Computed values

| compound | case | functional | remark | result |
|---|---|---|---|---|
| Si vacancy near the SiO2/4H-SiC(1-100) interface | depth 1.1 Å on the 4H-SiC side of interface 2, 3C+1O coordination | TASK | one site in one model; the defect moves or rebonds away from this site; the same calculation in HSE06 missed its lab check | transition level above valence band of 4H-SiC (+2/+1) 1.10 eV; transition level above valence band of 4H-SiC (+1/0) 1.62 eV |
| amorphous In-Zn oxide (In:Zn = 1:5) | Zn atom (bonded to 4 O; 3.30 Å from the defect) at interstitial H (charge +1; as a hydroxyl; nearest metals Zn at 2.3 Å, Zn at 2.4 Å, Zn at 2.8 Å, Zn at 2.8 Å and Zn at 2.8 Å) | LAK on r2SCAN geometries | such values missed their lab check; a learned potential made the glass | quadrupole coupling C_Q of ⁶⁷Zn 27.6 MHz |